Simulation summary

r²SCAN gives Ba2Y2O5 (C2/m) a frequency of the most intense IR-active phonon of 246 cm^-1, an infrared intensity I_IR of the strongest IR-active phonon of 1920 km/mol, a total infrared intensity of 7130 km/mol and a frequency of the highest polar LO mode of 562 cm^-1. r²SCAN gives Ba2CdWO6 (C2/m) a frequency of the most intense IR-active phonon of 584 cm^-1, an infrared intensity I_IR of the strongest IR-active phonon of 1492 km/mol, a total infrared intensity of 10553 km/mol and a frequency of the highest polar LO mode of 722 cm^-1. r²SCAN gives AlVO4 (P-1) a frequency of the most intense IR-active phonon of 732 cm^-1, an infrared intensity I_IR of the strongest IR-active phonon of 772 km/mol, a total infrared intensity of 5941 km/mol and a frequency of the highest polar LO mode of 1084 cm^-1. r²SCAN predicts that AgCu2PS4 (I-42m) has a frequency of the most intense IR-active phonon of 473 cm^-1, an infrared intensity I_IR of the strongest IR-active phonon of 1068 km/mol, a total infrared intensity of 2026 km/mol and a frequency of the highest polar LO mode of 506 cm^-1.